Simulation summary

When WMo7 (I4/mmm) is calculated with MS2, the electronic density of states near the Fermi level (within about 0.2 eV) is 0.551 states/eV per atom.
We ran HSEsol on hexagonal ScZrPd4Ga2 (P-6m2, no. 187) and found that its theoretical E_g is 0.0 eV.
We ran HSEsol on CuIrNi2Al4 (Pmm2) (remark: doubtful: the k-mesh, or the interpolation on it, may be too coarse) and found that its electronic density of states near the Fermi level (within about 0.2 eV) is 0.228 states/eV per atom.
We ran BEEF-vdW on VNb (Fd-3m) (on the lattice of TaNb) and found that its electronic density of states near the Fermi level (within about 0.2 eV) is 1.941 states/eV per atom, its average Fermi velocity is 3.202 10⁵ m/s and its spin polarisation of the electronic states near the Fermi level is -20.94 %.
When Ge3Ga3Sb3SeS2 (P31m) is calculated with HSE06+D3(BJ), the mean atomic volume is 25 Å^3/atom.
We ran SevenNet-l3i5 (machine-learned potential) on monoclinic ScNb2Pt6Ni3 (C2/m, no. 12) and found that its formation energy is -0.7 eV atom⁻¹.
We ran HSE on triclinic Zn2CdHg3O6 (P1, no. 1) (remark: doubtful: it includes the strain energy of another functional's geometry) and found that its excess enthalpy over a mechanical mixture of Cc ZnCd2O3 and Cc ZnHg2O3 is -0.014 meV atom⁻¹.
We ran MACE-MPA-0+D3(BJ) (machine-learned potential) on cubic BeCuP (F-43m, no. 216) and found that its longitudinal wave velocity of the polycrystalline aggregate is 5.947 km s⁻¹, its S-wave velocity of the polycrystalline material is 2.273 km s⁻¹ and its elastic Debye temperature θ_D is 333.4 K.